Cs2BaV2O7 [R-3m, rhombohedral] by DFT (r2SCAN) -> electron effective mass m* 3.40 mₑ